Computed values

SrAlGaS4 (space group I222, No. 23) was studied in PET-OMat-S (machine-learned potential), where its average volume per atom equals 24.2 Å³ per atom.